TiMoAl6 intermetallic in No. 123 by DFT-r2SCAN → wavelength of the dip in reflectivity 580 nm, minimum reflectance of the dip 48 %
Ti4Mn3Ga intermetallic in No. 47 by DFT-r2SCAN → wavelength of the dip in reflectivity 550 nm, minimum reflectance of the dip 45 %
YMgPd4 intermetallic in No. 216 by DFT-r2SCAN → wavelength of the dip in reflectivity 610 nm, minimum reflectance of the dip 58 %
YZrAs (yttrium zirconium arsenide) in No. 129 by DFT-r2SCAN → wavelength of the dip in reflectivity 530 nm, minimum reflectance of the dip 39 %
Sc2YGeC in No. 123 by DFT-r2SCAN → wavelength of the dip in reflectivity 440 nm, minimum reflectance of the dip 40 %
Ta2RhPt6 in C2/m by DFT-r2SCAN → wavelength of the dip in reflectivity 480 nm, minimum reflectance of the dip 54 %
Zr6AlTe2 (zirconium aluminum telluride) in No. 189 by DFT-r2SCAN → wavelength of the dip in reflectivity 460 nm, minimum reflectance of the dip 42 %
Al2Cu2PdIrZr2 in No. 115 by DFT-r2SCAN → wavelength of the dip in reflectivity 620 nm, minimum reflectance of the dip 40 %